First-principles data

ordered Ta0.25Nb0.75C (space group P-6m2), neutral niobium vacancy (VNb) (site 1 of 2), 32-atom supercell, referenced to the pure elements / RPBE (remark: doubtful: it includes the strain energy of another functional's geometry) / formation enthalpy: 4.4 eV
Pt5NiSi3 (space group Amm2), (0 1 0) facet, 22.5-Å-thick slab / r²SCAN / density of states N(E) averaged over approximately EF ± 0.2 eV: 0.219 states/eV per atom
NaFeO2 (sodium ferrite) (space group C2/m), sodium-site silver (AgNa), site fraction 1/8 / GGA-PBE / net spin magnetic moment per cell: 0.001 Bohr magnetons / largest local spin magnetic moment μ_spin: 4.035 Bohr magnetons
ordered Rb0.5Na0.5LiO (space group Pmn21) / SevenNet-0 (machine-learned potential) / elastic Debye temperature θD: 319.4 K
ZrO2 (zirconium(IV) oxide) (space group P42/nmc), (1 0 0) facet, 8.9-Å-thick slab / GGA-PBE / EA: 1.9 eV; vs experimental value: ZrO2 (phase not stated): electron affinity 2.5 eV
Al3P2As (space group Pmn21) / GGA-PBE / B0: 77 GPa
YCl (yttrium monochloride), chlorine-site sulfur (SCl) in a sheet, S doping level: 25% / LDA (remark: doubtful) / E_vac − EF: 4.1 eV
PbSe (space group Cmcm), As substituting for Se, 1 in 12 / LDA (remark: doubtful: it includes the strain energy of another functional's geometry) / ΔE_sub: 1.8 eV
Rh2CdGe3 (space group Fmm2) / SevenNet-0 (machine-learned potential) / enthalpy of formation: -0.4 eV atom⁻¹
Hf2ZrSe3Te3 (space group P3m1), neutral Te vacancy (site 3 of 3), 36-atom cell / r²SCAN / density of states N(E) averaged over approximately EF ± 0.4 eV: 0.274 states/eV per atom
TaW (space group Imma), (0 1 0) facet, 4.6-Å-thick slab / GGA-PBE / ⟨dNN⟩: 2.650 angstrom / film thickness (nucleus to nucleus): 2.325 angstrom / separation of the closest pair of atoms: 2.650 angstrom
Cd4Hg2S3Se3 (space group P3m1), Ga substituting for Hg (next to 4 S), 25% Ga / GGA-PBE / calculated energy of the lowest unoccupied state relative to the highest occupied state: 0.000 eV
Nb2AlC MAX phase (space group P63/mmc), aluminum-site indium (InAl), site fraction 1/8 / GGA-PBEsol / density of states N(E) averaged over approximately EF ± 0.4 eV: 0.367 states/eV per atom
ZrGeSi (space group Fdd2), (0 1 0) facet, 6.8-Å-thick slab / GGA-PBEsol / calculated E_gap: 0.0 eV
LaGaSb2 (space group C2221) / GGA-PBEsol (remark: doubtful) / density of states N(E) averaged over approximately EF ± 0.2 eV: 0.229 states/eV per atom
ZrPtSe3Te (space group Cm), sheet, 2 layers / PBE+D3(BJ) (remark: doubtful) / E_vac − EF: 4.6 eV
Hf3S4Se2 (space group Cm), 2D form, 1L / vdW-DF-cx (remark: doubtful) / valence band maximum below the vacuum level: 6.0 eV
Li4CaMgSi2 (space group R3m), (11-20) facet, 9.0-Å-thick slab / r2SCAN+D4 / calculated E_gap: 0.4 eV
ordered Al0.75In0.25 (space group I4/mmm), (1 0 0) facet, 8.4-Å-thick slab / r²SCAN / density of states N(E) averaged over approximately EF ± 0.2 eV: 0.442 states/eV per atom
WMoS3Se (space group Pm), sheet, 3 layers / HSEsol (remark: doubtful) / valence band maximum below the vacuum level: 6.1 eV
Cs2CaZnBr6 (space group Fm-3m) / PBE+D3 / shear modulus (VRH average): 13.85 GPa / aggregate Young's modulus Y (VRH): 35.64 GPa / stiffness matrix element C11: 43.50 GPa / stiffness matrix element C12: 19.92 GPa / stiffness matrix element C44: 15.43 GPa
TiW2 (space group Cmmm), (0 1 0) facet, 20.2-Å-thick slab / r²SCAN / specific surface energy: 2.9 J/m^2
Sn5ZnO6 (space group Pmm2), 2D form, 2L / r2SCAN+rVV10 (remark: doubtful) / valence band maximum below the vacuum level: 4.3 eV
Al2InGa3Sb6 (space group Cm), (010) surface, 19.7 Å film / GGA-PBEsol / EA: 4.1 eV
Cd2PCl (space group P3m1), (11-20) facet, 4.3-Å-thick slab / LDA / EA: 4.2 eV
CsKHI (space group P4mm), iodine-site sulfur (SI), site fraction 1/8 / LDA / net spin magnetic moment per cell: 1 Bohr magnetons / largest local spin magnetic moment μ_spin: 0.106 Bohr magnetons
ordered Ga0.8Al0.2P0.2As0.8 (space group Cm), neutral aluminum-on-gallium antisite (AlGa) (site 2 of 4), 30 atoms/cell / PBE0@PBE / calculated largest energy gap near the Fermi level: 2.554 eV / calculated energy of the lowest unoccupied state relative to the highest occupied state: 2.554 eV
Au2Mg (space group I4/mmm), Zn substituting for Mg, 20% Zn / r²SCAN (remark: doubtful) / c-axis length: 8.865 angstrom
wolframite indium orthoniobate, (0 0 1) facet, 10.3-Å-thick slab / HSE03 / valence band maximum below the vacuum level: 7.7 eV
GeSb2SeTe3 (space group R3m), 2D form, 1L / LDA (remark: doubtful) / EA: 4.4 eV
marcasite-type ruthenium diarsenide (space group Pnnm), ruthenium-site manganese (MnRu), site fraction 1/8 / GGA-PBE / calculated energy of the lowest unoccupied state relative to the highest occupied state: 0.000 eV
PdNi5 (space group C2/m) / EAM (force field) / lowest optical phonon frequency at Γ (imaginary shown as negative): 91.03 1/cm